Calculated properties

- ZnSnBi2 (R3m): PET-OMat-S (machine-learned potential) E_f 0.11 eV/atom
- Mo2S3Se3W (Cm), freestanding sheet, 2L: rev-vdW-DF2 theoretical VBM–CBM gap 1.14 eV